First-principles data

Zr solute atom at the [1-10]-axis Σ11 symmetric tilt CSL boundary on the (113) plane of fcc Al, energetically preferred site, 0.93 nm² of boundary area per solute atom / r²SCAN (remark: may depend on the cell's size) / minimum Zr-Al distance from the solute: 2.87 Å / net Bader charge of the Zr solute: 0.87 e / Voronoi volume VV of solute Zr: 17.5 Å^3